crystal & case & functional & remark & result \\
\hline
gas-phase dissociative ionization e⁻ + CuH(hfac) → CuH + hfac⁺ (rearranged) + 2 e⁻ & hfac: hexafluoroacetylacetonato & PBE0-D3(BJ)//ωB97X-D3(BJ) & not checked against measurements & reaction threshold energy from thermochemistry at 0 K 12.88 eV \\
Al(CH$_3$)$_3$F* + MoO$_2$F* → Al(CH$_3$)$_2$F* + MoO$_2$(CH$_3$)F* on Mo(110) & - & harmonic transition-state theory on r2SCAN+rVV10//rev-vdW-DF2 & the same calculation in rev-vdW-DF2 missed its lab check on barriers; a pose with a barely broken bond is lower; close to its periodic image, so may depend on the cell's size; only an estimate, as no saddle converged & log10 k$_b$ (s⁻¹ per site, unit coverages) at 300 °C 6.5 \\
wurtzite-structure Ga$_{0.75}$Sc$_{0.25}$N with 4.17% of its cation sites occupied by Y & stress-free, one quasi-random Ga34Sc12Y2N48 cell & r2SCAN+rVV10 & - & V/N$_{cation}$ 24.47 Å3; c/a ratio 1.578; ū (cell-averaged internal parameter) 0.3857 \\
amorphous multicomponent oxide with In, Ga and Zn cations in a mole ratio of 4:2:3 & O atom (bonded to 2 In and 2 Ga; to 1 In and 2 Ga without the defect; 3.23 Å from the defect) at an O vacancy holding one H (charge -1; as H on metal; the missing O was bonded to 2 In and 1 Zn; nearest metals In at 1.7 Å, In at 2.1 Å, Zn at 2.1 Å, In at 3.4 Å and In at 3.5 Å) & r²SCAN & such values missed their lab check; a learned potential made the glass; metals trap two of the electrons, and in HSE06 such forms are almost never as stable as charge +1; the sign means little, as η is near 1 & ¹⁷O quadrupole coupling constant (C_Q) -2.91 MHz; asymmetry η$_Q$ of the quadrupole coupling tensor 1 \\
gaseous Sb(CF3)2 & name: bis(trifluoromethyl)antimony & ωB97X-D3(BJ) & - & Hirshfeld atomic charge of Sb 0.30 e; Hirshfeld charge on each trifluoromethyl ligand -0.15 e; Hirshfeld spin population ρ$_{spin}$(Sb) 0.91; Hirshfeld spin population on each trifluoromethyl ligand 0.05 \\
amorphous InGaZnO$_4$ quenched at 3 K/ps & O atom (bonded to 3 In and 1 Zn; 3.27 Å from the defect) at interstitial H (charge -1; as H on metal; nearest metals Zn at 1.6 Å, In at 1.8 Å, In at 3.4 Å, In at 3.4 Å and Zn at 3.4 Å) & r²SCAN & not checked against measurements; a learned potential made the glass; usually not the lowest form at this charge; includes a lasting rearrangement of the glass; without the cell's charged background, about 0.2 eV higher per unit of positive charge; with the core hole its sign may differ & initial-state oxygen 1s core-electron binding energy minus its mean value in the film without defects -0.40 eV; initial-state O 1s core-level shift (CLS) from the same atom's binding energy in the pristine structure -0.24 eV \\
YF3(010) & reaction Y(acac)* + 2 F* → Y vacancy + YF2(acac)(g) at a top Y atom (originally bonded to 8 F), 1.66 nm² cell & RPBE//r2SCAN+rVV10 & not checked against measurements & desorption energy of the volatile etch product 2.15 eV \\
surface reaction Al(C$_2$H$_5$)$_3$(ads) → Al(C$_2$H$_5$)$_2$(ads) + C$_2$H$_5$(ads) on Al/Sc-terminated Al$_3$Sc(111) with preadsorbed Sc at a coverage of 10.3 nm⁻² & 1.16 nm² cell & harmonic transition-state theory on r2SCAN+rVV10//rev-vdW-DF2 & the same calculation in rev-vdW-DF2 missed its lab check on clean surfaces' barriers; the surface itself rearranges; the saddle has no imaginary mode on a rigid slab; the program warned about an electronic state; may be too fast, as any rise to the separated fragments isn't counted & log₁₀ of the forward rate constant k$_f$ (s⁻¹) at 200 °C 6.9; log₁₀ of the forward rate constant k$_f$ (s⁻¹) at 300 °C 8.1; log₁₀ of the forward rate constant k$_f$ (s⁻¹) at 400 °C 9.0 \\